## cubic Y2O3 (space group No. 206), substitutional silicon on the yttrium site, Y site with O coordination number 6 and average bond distance 2.28 Å, supercell moment 0 μB for charge -1, 1 μB for charge -2, metastable atomic arrangement for charge -1
HISS results
remark: it has rearranged away from the named sites; the host also self-traps holes; such values missed their lab check
emission linewidth at 0 K for hole capture by the -2 charge state: 0.52 eV

## alpha-cristobalite SiO2 (101) surface carrying 4.9 × 10¹⁴ single silanols/cm², band of the bend of OH bonded to Si (mixed with the Si-O stretch of OH bonded to Si; one mode per cell) at the reacting site after the step O-HfCl3* + H2Se → O-HfCl2(SeH)* + HCl (earlier: HfCl4 binds at O-H and loses Cl as HCl), A_cell = 1.6 nm²
PBEsol results
remark: such values missed their lab check in r2SCAN+rVV10; the product may have lower forms
ω_harm: 996 cm-1

## monoclinic HfO2(001) between TaN(001) electrodes, Ta atom (bonded to 1 H at 1.91 Å, 5 N at 2.08 to 2.48 Å and 1 Ta at 2.84 Å; bonded to the added H; in the electrode's outer plane) at interstitial H (1.8 Å into the monoclinic HfO2(001) from the electrode's outer plane) in a stack
LAK ΔSCF on r²SCAN geometries results
remark: atoms' shifts narrowly missed their lab check; one small model of the interface; the stack has a lower, rebuilt form
XPS binding-energy shift of Ta 4f from the same atom's defect-free value: -0.06 eV

## the aqueous cleavage of the Si-O bond of Si(C(CH3)3)(OH)2-OSiH3 (a cluster model of a low-k film or a silane's monolayer) by water, 3 further explicit waters, in pure water, associative path
ωB97M-V/SMD//B3LYP-D4 results
remark: this method missed its lab check
reactant complex (RC) electronic energy relative to infinitely separated reactants: -40.8 kJ/mol
electronic energy of the first transition state (Si–O bond formation with 2 hydrogen transfers) with respect to the isolated reactants: 54.7 kJ/mol
electronic energy change on forming the intermediate adduct from the isolated reactants: 50.6 kJ/mol
electronic energy of TS2 (Si-O bond cleavage and H transfer) relative to the separated reactants: 53.2 kJ/mol
product complex (PC) electronic energy relative to infinitely separated reactants: -23.2 kJ/mol

## AlN, substitutional hafnium on the aluminum site complexed with substitutional titanium on the aluminum site, 0 charge state, S = 1, near-C1 symmetry
DD-PBE0 on HSE06 geometries results
summed spin population Σρ(Al): 0.17 electrons
summed spin population Σρ(Hf): 0.26 electrons
summed spin population Σρ(N): 0.32 electrons
summed spin population Σρ(Ti): 1.26 electrons

## SiO2 on strained Si0.75Ge0.25(110) lattice-matched in plane to Si, Si atom (bonded to 3 O at 1.58 to 1.62 Å and 1 Cl at 2.00 Å; bonded to the added Cl; 4.2 Å into the amorphous SiO2 from the interface) at a Si dangling bond (backed by three O) with added Cl (charge 0; 4.6 Å into the amorphous SiO2 from the interface) in a stack
PBEsol ΔSCF on HSE06 geometries results
remark: atoms' shifts narrowly missed their lab check; one small model of the interface; the frozen core made Si's shifts 12% too large in test molecules
XPS binding-energy shift of Si 2p from the same atom's defect-free value: 0.49 eV
ΔEB^initial(Si 2p) vs. the same atom without the defect: 0.64 eV
screening part of the defect-induced Si 2p core-level shift (same atom, with vs. without the defect): -0.15 eV

## wurtzite GaN (space group P63mc), Mn on Ga's site next to Zn on Ga's site, charge 0, spin 3/2, about Cs symmetry, nucleus: Ga with 4 N at 1.94 to 1.98 Å, 3.18 Å from the atom with the most spin, mean of 2 alike
r²SCAN on HSE06 geometries results
remark: the isotropic part lacks core polarization; in a test radical the isotropic part was over 25% off the all-electron value
isotropic hf interaction constant a of ⁶⁹Ga: 13.6 MHz
anisotropic part (A∥ − a_iso)/2 of the ⁶⁹Ga hyperfine interaction: 0.78 MHz

## bare tetragonal SrTiO3(001), SrO-ended, ordered monolayer of the thiol C6H6S (R-SH → RS* + H*, R = phenyl, H* on a surface anion)
r²SCAN+rVV10 on rev-vdW-DF2 geometries results
remark: not checked against measurements; a small difference, which magnifies errors
reaction energy ΔEr per molecule inserted into the monolayer (from 2.20 to 3.30 molecules/nm², negative if downhill): -1.0 eV

## bixbyite In2O3 (space group Ia-3), C on O's site next to Ge on In's site, in its lowest form at each charge
HSE06 results
remark: not checked against measurements
formation enthalpy change ΔHf of the defect (q = +3, EF = E_VBM) at -1.5% hydrostatic volumetric strain: 158 meV
formation enthalpy change ΔHf of the defect (q = +3, EF = E_VBM) at +1.5% hydrostatic volumetric strain: -171 meV
formation energy shift for q = +3 at EF = EV under -2% in-plane biaxial strain on (001), energetically preferred orientation: 200 meV
formation energy shift for q = +3 at EF = EV under +2% in-plane biaxial strain on (001), energetically preferred orientation: -234 meV
formation energy at -1% strain under [110] uniaxial stress relative to the unstrained crystal, charge state +3, energetically most favourable orientation, Fermi level at the valence band maximum: -73 meV
formation energy at +1% strain under [110] uniaxial stress relative to the unstrained crystal, charge state +3, energetically most favourable orientation, Fermi level at the valence band maximum: -126 meV

## rhombohedral TiBaO3, substitutional beryllium on the titanium site
r2SCAN results
no. of unpaired electrons for defect charge +2: 0.0
no. of unpaired electrons for defect charge +1: 1
no. of unpaired electrons for defect charge 0: 0.0
no. of unpaired electrons for defect charge -2: 0.0

## monoclinic HfO2 (space group P21/c), Sc on Hf's site next to Ta on Hf's site, charge -1, spin 1/2, about C1 symmetry, nucleus: Hf with 7 O at 2.01 to 2.27 Å, 4.01 Å from the atom with the most spin
HSE06 results
remark: hardly checked against measurements for such a metal; the isotropic part lacks core polarization
¹⁷⁷Hf isotropic hyperfine parameter a_iso: 5.16 MHz
dipolar ¹⁷⁷Hf hyperfine coupling constant T (A∥ = a_iso + 2T): 0.33 MHz

## an O vacancy near the interface of orthorhombic HfO2(100) on amorphous SiO2, 0.7 Å into the orthorhombic HfO2 from interface 1
HSE06 results
remark: one site in one model; shallow levels aren't counted; a lower state of another sort isn't counted
lowest-formation-energy charge state at the VBM of orthorhombic HfO2: 2 e
favored charge state at EF = EC of orthorhombic HfO2: 0.00 e

## N₂H₄* dissociation to NH₂NH* + H* at the (100) surface of rhodium
harmonic transition-state theory on RPBE//rev-vdW-DF2 results
log10(kf/s⁻¹) at 200 °C: 5.8
log10(kf/s⁻¹) at 300 °C: 7.1
log10(kf/s⁻¹) at 400 °C: 8.0
log₁₀(k_−1/s⁻¹), reverse step, per site with θ = 1 for each reacting adsorbate, T = 300 °C: 4.0
log10 of the reactive sticking coefficient at 300 °C: -4.0

## Al3InP4 (space group No. 215), substitutional silver on the indium site, alloy with ordered site occupancies
DD-RSH-CAM results
highest thermodynamically stable charge state: 1 e
lowest stable charge state: -2 e

## rutile SnO2, substitutional antimony on the tin site complexed with a tin vacancy, charge -2, spin 1/2, about C1 symmetry, nucleus: Sb with 6 O at 1.88 to 2.07 Å, part of the defect, 5.11 Å from the atom with the most spin
r²SCAN on HSE06 geometries results
remark: not fully relaxed
net unpaired spin inside the atomic Voronoi polyhedron: 0.000 electrons

## the gas-phase dissociation Ni(OH)(dmamp)⁻ → Ni(dmamp)⁻ + OH, dmamp: 1-dimethylamino-2-methyl-2-propoxo
ωB97M-V//ωB97X-D3(BJ) results
remark: not checked against measurements; a ground state's spin is unsure
energy change on dissociation at 0 K: 4.51 eV

## interstitial O near the interface of SiO2 on the polar faces of 4H-SiC, 0.3 Å into the 4H-SiC from interface 1, the Si face, (0001), of 4H-SiC against SiO2, bonded to 1 C + 1 Si at charge 0, bonded to 2 Si at charge -2, Fermi level at the VBM of 4H-SiC, against O2 molecules
HISS results
remark: one site in one model; not checked against measurements
E_form(q = 0): -1.02 eV

## initially bare GaAs(110), after adsorbing 13.3 F per nm², 1.35 nm² cell
RPBE//r²SCAN+rVV10 results
remark: a rebuilt layer, which a real surface needn't reach; r2SCAN+rVV10 missed its lab check on level shifts
vacuum level shift relative to the unmodified surface, referenced to the electrostatic potential deep in the slab: 1.70 eV

## the product complex of the gas-phase protolysis Rh(EtCp)(chd) + HI → Rh(chd)I + EtCpH, singlet; EtCpH: 1-ethylcyclopentadiene, chd: 1,3-cyclohexadiene
ωB97X-D3(BJ) results
entropy relative to the separated reactants at 298 K and 1 bar: -162.3 J/(mol K)
overall charge on the first reactant's atoms by Hirshfeld (stockholder) partitioning: 0.27 e

## polar orthorhombic (Pca21) Hf0.5Zr0.5O2 with Y on 9.38% of the cation sites and V on 9.38% of the cation sites, stress-free, one quasi-random Hf13Zr13Y3V3O64 cell
LDA results
remark: not checked against measurements; uncertain, as one strain is very soft
bulk modulus (Voigt–Reuss–Hill average): 195 GPa
GH: 78 GPa

## adlayer of atomic C on Al-terminated D023-ZrAl3(110), lateral cell area: 1.47 nm²
RPBE//rev-vdW-DF2 results
remark: not checked against measurements; lies above a mixture of thinner and denser layers in rev-vdW-DF2
average formation energy per adsorbate at a coverage of 2.0 nm⁻², relative to gas-phase CH4 and H2: 2.46 eV

## (Sr, Ge)-codoped w-GaN with Sr on 16.7% and Ge on 16.7% of cation sites, no applied stress, one quasirandom Ga32Sr8Ge8N48 supercell, single-domain homogeneous reversal by way of the h-BN-type structure
HSE06 on r²SCAN+rVV10 geometries results
calculated E_gap (at the transition state): 1.63 eV

## gaseous CH2FCHF, name: 1,2-difluoroethyl radical
binary-encounter-Bethe (BEB) theory on G0W0 levels//ωB97X-D3(BJ) results
remark: not checked against measurements
peak position of the electron-impact ionization cross section: 98 eV

## the aqueous cleavage of the Ge-H bond of Ge(SiH3)3-H (a cluster model of SiGe) by water (helped by H3PO4), 3 further explicit waters, etchant at 1 mol/L, direct path with no adduct
ωB97M-V/SMD//B3LYP-D4 results
remark: this method missed its lab check
reactant complex (RC) electronic energy relative to infinitely separated reactants: -27.7 kJ/mol
electronic energy of the transition state relative to the separated reactants (Ge-O forms, Ge-H breaks and H transfer): 98.4 kJ/mol
product complex (PC) electronic energy relative to infinitely separated reactants: 0.1 kJ/mol

## amorphous Hf2Si2O5N2 network, one H2O molecule, at one cell's bottleneck, in a ring of 2 Hf, 4 Si, 1 N and 5 O atoms, centred 1.72 Å from the nearest atom of the undisturbed glass, closest contact H to O 1.38 Å
rev-vdW-DF2 on r²SCAN+rVV10 geometries results
remark: not checked against measurements; a learned potential made the glass; for the intact gas, which may also react with the glass
permeation barrier (highest point on the lowest-barrier path through the glass, relative to the free gas): 1.21 eV
overall diffusion barrier along the optimal minimum-energy path (MEP) through the glass, referenced to the lowest-energy site: 1.98 eV

## second transition state in the aqueous cleavage of the Ge-O bond of Ge(GeH3)2(OH)-OGeH3 (a cluster model of germanium's native oxide) by HF, 3 further explicit waters, etchant at 1 mol/L, associative path; at this point: Ge-O breaks
B3LYP-D4/C-PCM results
germanium–oxygen separation along the bond to the leaving group: 2.628 Å
imaginary-mode frequency νi (magnitude): 125 cm-1

## SiBCN (amorphous, 8 at% H, model formula Si28B24N54C8H10), reaction B-N + CH3OH → B-OCH3 + H-N of one molecule with one B-N bond, attack on B bonded to 2 N and 1 C at one representative 1.43 Å bond, displacing N bonded to 2 B and 1 Si at 107° and 120° to the breaking bond
rev-vdW-DF2 on r²SCAN+rVV10 geometries results
remark: barely checked against measurements; the glass is a bond-switching model; other bonds change too; this glass's gap and easiest reactions may be those of defects; probably about 0.2 eV too low, to judge by coupled cluster on molecules; the highest of 2 saddles; the H passes by way of another atom; the attacked bond doesn't fully break
energy of the transition state with respect to the separated reactants (free molecule and glass): 0.74 eV
activation energy Ea from the lowest-energy pre-reaction state at the bond: 1.68 eV

## CuBr surface with (110) orientation, top Cu atom (originally bonded to 3 Br) carrying 1 py (py = pyridine), A = 1.78 nm² per surface cell
r²SCAN+rVV10 results
remark: the whole slab distorted, so it may not be the real surface
Bader charge of the Cu atom: 0.60 e
Σq_Bader over the ligands: 0.06 e
Cu atom outward displacement: 0.79 Å
shortest surface bond of the Cu atom: 2.45 Å
residual coordination number of the Cu atom to the surface: 3

## amorphous In-Ga mixed oxide with a molar In-to-Ga ratio of 1:2, O atom (neighbours Ga at 1.84 Å (which has 4 O), Ga at 1.91 Å (4 O), Ga at 1.94 Å (3 O); 2.43 Å from the defect) at an O vacancy (charge 0; the missing O was bonded to 2 In and 1 Ga; nearest metals Ga at 1.4 Å, In at 2.1 Å, In at 2.5 Å, Ga at 2.9 Å and Ga at 3.3 Å), convolved with a 1 eV broadening function, energies calibrated on the observed peak of ZnO
r²SCAN with a full core hole results
remark: not checked against measurements; a learned potential made the glass
O K-edge XANES peak height (absolute cross section, peak 1 of 2): 1.22 Mb
X-ray absorption cross-section σ at the 2nd of 2 O K-edge peaks: 1.09 Mb

## porous organosilicate glass (SiCOH) with two methyl groups to three Si (modelled as Si27C18O45H54), reaction Si-CH3 + H2S → Si-SH + CH4 of one molecule with one Si-CH3 bond, at one 1.84 Å bond picked for a low transition state, with the attacked Si bonded to 3 O and 1 C, and the leaving C to 3 H and 1 Si at angles of 111°, 111° and 111° to the bond
r²SCAN+rVV10 results
remark: the glass is a bond-switching model
zero-point energy correction to the pre-reaction complex energy (relative to the free gas and the empty glass): 0.05 eV
change in zero-point energy from the isolated gas molecule and empty glass to the transition state: 0.01 eV
ΔZPE of reaction (free gas + empty glass → reacted glass + gas-phase by-product): 0.07 eV

## dissociation of adsorbed N2H4 into 2 adsorbed NH2 on Ir(211) with 9.1 preadsorbed NH per nm², lateral cell area: 1.09 nm²
harmonic transition-state theory on rev-vdW-DF2 results
remark: this method missed its lab check on clean surfaces' barriers; the layer rearranges into a higher form than its reference, and a lower one may exist; the barrier may be too high, as the path starts above the reactants' lowest state; the saddle has no imaginary mode on a rigid slab; the barrier may be too low, as DFT didn't follow the whole path
log₁₀(k_−1/s⁻¹), reverse step, per site with θ = 1 for each reacting adsorbate, T = 300 °C: -3.9

## 4H-SiC, substitutional boron on the silicon site complexed with substitutional scandium on the silicon site, 4H polytype, charge -1, spin 1/2, on the hexagonal site of Si and the quasi-cubic site of Si, about Cs symmetry, nucleus: C with 4 Si at 1.87 to 1.90 Å, 2.81 Å from the atom with the most spin, mean of 2 alike
HSE06 results
isotropic ¹³C hyperfine coupling constant: 17.4 MHz
axial component b of the carbon-13 hyperfine tensor (A∥ = a + 2b): 5.48 MHz
net unpaired spin inside the atomic Voronoi polyhedron: 0.049 electrons
l = 0 projected spin population in the atom's PAW sphere: 0.003 electrons
l = 1 component of the spin population in the atom's PAW sphere: 0.029 electrons